compound	symmetry	system	experimental value	method	remark	E_f [eV/atom]
Y6PdBi2	P-62m	-	-	SOGGA	doubtful: it includes the strain energy of another functional's geometry	-0.6
La3ScH4I8	Imm2	-	-	LDA	doubtful: it includes the strain energy of another functional's geometry	-1.6
CoOsF6	R-3	-	-	r2SCAN+rVV10	doubtful: the run may have ended in a false, metastable or unconverged electronic or spin state	-2.0
Ni3Ti2Si4	Cmce	-	-	WC	doubtful: it includes the strain energy of another functional's geometry	-0.8
Al2ZrO5	Cmcm	-	-	MACE-MPA-0 (machine-learned potential)	-	-3.2
Zn6CuPtBa2	R-3m	-	-	r2SCAN-L	doubtful: it includes the strain energy of another functional's geometry	-0.3
ZnBaGe3	I4mm	-	-	PBEsol	-	-0.4
ZnMgCdS3	Pm	-	-	PET-OMAD-S (machine-learned potential)	-	-0.9
ZrNb3Ta2Au4	Amm2	-	-	HSE06	-	-0.2
RbSe	P-62m	-	-	SevenNet-0+D3(BJ) (machine-learned potential)	-	-1.0
K2SrZn2Se3S	Cm	-	-	r²SCAN	-	-1.4
SrInGaO4	Imma	-	-	PBEsol	-	-2.0
ZnHgIn8Sb8Se2	Cm	-	-	PBEsol	-	-0.1
Mn2VTiS8	P-1	-	-	rVV10	doubtful	-0.9
AgGeSeS2	C2/m	isolated sheet, 1 monolayer	-	PET-OMat-S (machine-learned potential)	doubtful: it includes the strain energy of another functional's geometry	-0.1
NiRhY3	P21/m	-	-	r²SCAN	-	-0.5
SnCu2S2Se	Cmc21	-	-	HSE06	doubtful: it includes the strain energy of another functional's geometry	-0.4
AlPd2ScSr	I-4m2	-	-	LDA	doubtful: it includes the strain energy of another functional's geometry	-0.7
NiRuTi2Ge2	Pmn21	-	-	optPBE-vdW	doubtful: it includes the strain energy of another functional's geometry	-0.6
ordered Cd0.2Hg0.8S0.4Se0.6	I-4m2	-	-	PBEsol	-	-0.3
FeF2	C2/m	-	FeF2 (P42/mnm): formation enthalpy -702.9 kJ/mol (298 K)	PBEsol	not the ground state	-1.8
Pb8Sn2Se6TeS3	Pm	-	-	PET-OMAD-S (machine-learned potential)	-	-0.5
Ga2In2Mg	P4/mbm	-	-	PET-MAD-S 1.6 (machine-learned potential)	-	0.0
Ga2AlP2Sb	Cm	-	-	LDA	doubtful: it includes the strain energy of another functional's geometry	-0.3
RhSc4Mg3	P4/mmm	-	-	HSE06	doubtful: it includes the strain energy of another functional's geometry	-0.3
PdCs2TeO6	P-3m1	-	-	SevenNet-0 (machine-learned potential)	-	-1.1
ordered Cd0.75Zn0.125Hg0.125S0.75Te0.25	P1	-	-	HSE06	-	-0.6
ordered Sc5Sn0.5Si0.5Se4	P4/m	-	-	r²SCAN	-	-1.6
Ag4Cu3	C2/m	-	-	LDA	doubtful: it includes the strain energy of another functional's geometry	0.1
YGaI2Cl2	P-1	-	-	LDA	-	-1.7
Co2CdF6	P-31m	-	-	r2SCAN+rVV10	doubtful: it includes the strain energy of another functional's geometry	-2.3
Ti3Mo5	C2/m	-	-	r²SCAN	-	-0.1